Computed values

orthorhombic CaCuO2 in Cmmm; PBEsol+DMFT; largest lasting moment of a d shell in the paramagnet 0.222 μB; largest instantaneous moment of a d shell 0.789 μB; mass enhancement of the quasiparticles 2.002
triclinic In2CrMnO6 in P1, neutral vacancy on the oxygen sublattice (V_{O}) (site 1 of 6), 30-atom cell; PBEsol+DMFT; largest lasting moment of a d shell in the paramagnet 4.643 μB; largest instantaneous moment of a d shell 4.686 μB